bare Ru(0001), band of the C-H stretch of CH2 bonded to three Ru (the higher in wavenumber of 2 such; one mode per cell) at the reacting site after the step Me* → CH2* + H* (earlier: Me is adsorbed alone), 1.0 nm² cell by DFT (PBEsol) (remark: not checked against measurements; the product may have lower forms) → infrared intensity (per cell, field normal to the surface) 2.2 km/mol
α-cristobalite SiO2(101) with a single-silanol density of 4.9 nm⁻², band of the antisymmetric C-H stretch of CH2 bonded to C and Ru (2 modes per cell) at the reacting site after the step O-H* + Ru(EtCp)(dmpd) → O-Ru(dmpd)* + EtCpH (dmpd = 2,4-dimethylpentadienyl), supercell cross-section 1.6 nm² by DFT (PBEsol) (remark: not checked against measurements; the product may have lower forms; rough, from few k-points) → infrared intensity (per cell, summed over both in-plane directions) 17 km/mol
clean, 2×1-reconstructed (001) face of silicon, band of the antisymmetric Sn-H stretch of SnH2 bonded to Ge (one mode per cell) at the reacting site after the step SnH4(g) → SnH3* + H* (at neighbouring atoms of two dimers in one row (bare Si and bare Ge)), supercell cross-section 2.4 nm² by r2SCAN+rVV10 (remark: not checked against measurements; the product may have lower forms) → infrared intensity (per cell, field normal to the surface) 4.2 km/mol
β-phase Si3N4 (0001) surface with areal densities of 6.0 NH2/nm² and 6.0 NH/nm², band of the rock of CH3 bonded to N (the lower in wavenumber of 2 such; one mode per cell) at the reacting site after the step N-Hf(NH2)(NEtMe)2* + NH3 → N-Hf(NH2)2(NEtMe)* + HNEtMe (earlier: Hf(NEtMe)4 binds at N-H and loses NEtMe as HNEtMe, then NH3 replaces the grafted group's NEtMe with NH2, releasing HNEtMe), supercell cross-section 1.5 nm² by rev-vdW-DF2 (remark: not checked against measurements; the product may have lower forms) → infrared intensity (per cell, field normal to the surface) 0.2 km/mol
hydroxylated α-Al2O3(0001) with a bridging OH density of 15.3 nm⁻², band of the rock of CH3 bonded to Si (4 modes per cell) at the reacting site after the step O-H* + SiMe2(NMe2)2 → O-SiMe2(NMe2)* + HNMe2, supercell cross-section 1.4 nm² by DFT (PBEsol) (remark: not checked against measurements; the product may have lower forms) → infrared intensity (per cell, field normal to the surface) 17 km/mol
a-InGaZnO4 with 6.9 surface OH sites per nm², band of the O-H stretch of hydrogen-bonded OH bonded to Al and In (one mode per cell) at the reacting site before the step O-AlCl2* + H2O → O-AlCl(OH)* + HCl (earlier: AlCl3 monomer binds at O-H and loses Cl as HCl), supercell cross-section 1.2 nm² by DFT (PBEsol) (remark: not checked against measurements; one small patch, and a learned potential made the glass) → infrared intensity (per cell, field normal to the surface) 260 km/mol
hydroxylated (-111) face of monoclinic-phase HfO2 with singly coordinated OH at 2.3 nm⁻² and bridging OH at 2.3 nm⁻², band of the Hf-O stretch of O bonded to two Hf (mixed with the antisymmetric Hf-O stretch of O bonded to four Hf; one mode per cell) at the reacting site after the step O-H* + Hf(OMe)4 → O-Hf(OMe)3* + MeOH, supercell cross-section 1.3 nm² by r2SCAN+rVV10 (remark: not checked against measurements; the product may have lower forms) → infrared intensity (per cell, field normal to the surface) 32 km/mol